Calculated properties

compound  symmetry  system  functional  remark  ΔBE(Be 1s) vs. defect-free bulk [eV]
wurtzite BeO  P63mc  F on O's site, charge -1, atom: Be with 3 O at 1.65 to 1.67 Å and 3 Be at 2.06 to 2.17 Å, 2.8 Å from the defect  r²SCAN ΔSCF  such values missed their lab check, which had only other elements  -2.14